First-principles data

Calculations on a neutral vacancy on the lanthanum sublattice (VLa) (11-fold site) in monoclinic LiLa3Ti4O12 (space group Cm) (40-atom supercell, referenced to the pure elements) with r2SCAN+rVV10 yield a formation energy of 4.47 eV. With DFT-PBEsol, we obtain for a neutral vacancy on the nickel sublattice (VNi) in tetragonal NiCo2Te4 (space group I41/amd) (28-atom supercell) (remark: doubtful: it relaxed to a cell whose proportions differ from the given one's by over 8%) a density of states within about 0.4 eV of the Fermi level of 0.459 states/eV per atom.